Q: What does DFT-r2SCAN give for α-Al4SiC4?
A: The shear modulus G is 122 GPa and the modulus of elasticity is 292 GPa.

Q: What does r2SCAN+rVV10 give for copper(II) selenide (space group P2_1/c)?
A: The shear modulus G is 13 GPa and the modulus of elasticity is 35 GPa.

Task: estimate the DFT-r2SCAN result for CoPd5Ge3 (space group Amm2).
Answer: shear modulus G 40 GPa and modulus of elasticity 111 GPa

Q: What does r2SCAN+U give for double perovskite Ca2NiWO6?
A: The shear modulus G is 79 GPa and the modulus of elasticity is 204 GPa.

Q: What does DFT-r2SCAN give for Rh4SbTe3 (space group P6_3/mmc)?
A: The shear modulus G is 44 GPa and the modulus of elasticity is 119 GPa.

Q: What does DFT-r2SCAN give for Mn4Ni9Al3B2 (space group R-3m)?
A: The shear modulus G is 71 GPa and the modulus of elasticity is 187 GPa.

Task: estimate the DFT-r2SCAN result for NaSrP (space group P-62m).
Answer: shear modulus G 32 GPa and modulus of elasticity 75 GPa

Task: estimate the DFT-r2SCAN result for SrSn2Bi2As2 (space group R-3m).
Answer: shear modulus G 24 GPa and modulus of elasticity 57 GPa

Task: estimate the DFT-r2SCAN result for MgZn3S4 (space group C2).
Answer: shear modulus G 42 GPa and modulus of elasticity 108 GPa

Q: What does DFT-r2SCAN give for Li2CuF6 (space group P4_2/mnm)?
A: The shear modulus G is 19 GPa and the modulus of elasticity is 50 GPa.

Q: What does r2SCAN+U give for Cu2MoO5 (space group I4_1/a)?
A: The shear modulus G is 35 GPa and the modulus of elasticity is 95 GPa.

Task: estimate the DFT-r2SCAN result for manganese molybdate (space group I4_1md).
Answer: shear modulus G 66 GPa and modulus of elasticity 173 GPa

Task: estimate the r2SCAN+U result for La2Cu2O5 (space group Pnma).
Answer: shear modulus G 42 GPa and modulus of elasticity 111 GPa

Task: estimate the DFT-r2SCAN result for BeCO3 (space group R-3c).
Answer: shear modulus G 69 GPa and modulus of elasticity 182 GPa

Q: What does DFT-r2SCAN give for Rh4Zn3Sn (space group R-3m)?
A: The shear modulus G is 82 GPa and the modulus of elasticity is 216 GPa.

Q: What does DFT-r2SCAN give for CmFe3Si2 (space group P6/mmm)?
A: The shear modulus G is 66 GPa and the modulus of elasticity is 169 GPa.

Task: estimate the DFT-r2SCAN result for Ba8Mn8O21 (space group C2).
Answer: shear modulus G 72 GPa and modulus of elasticity 178 GPa

Q: What does r2SCAN+U give for MnFeF6 (space group P-1)?
A: The shear modulus G is 34 GPa and the modulus of elasticity is 75 GPa.

Q: What does r2SCAN+rVV10 give for MnIn2Te3Se (space group Pmm2)?
A: The shear modulus G is 12 GPa and the modulus of elasticity is 33 GPa.

Task: estimate the DFT-r2SCAN result for Li3CoPt4 (space group I4/mmm).
Answer: shear modulus G 59 GPa and modulus of elasticity 155 GPa

Task: estimate the r2SCAN+rVV10 result for rhombohedral CsGeBr3 (space group R3m).
Answer: shear modulus G 10 GPa and modulus of elasticity 24 GPa

Task: estimate the DFT-r2SCAN result for RbSbO3 (space group P-31c).
Answer: shear modulus G 35 GPa and modulus of elasticity 89 GPa

Q: What does DFT-r2SCAN give for SmTc2Si2 (space group I4/mmm) (NM calculation)?
A: The shear modulus G is 33.2 GPa and the modulus of elasticity is 92.6 GPa.

Q: What does DFT-r2SCAN give for MgTiNi2 (space group Fm-3m)?
A: The shear modulus G is 56.3 GPa and the modulus of elasticity is 149 GPa.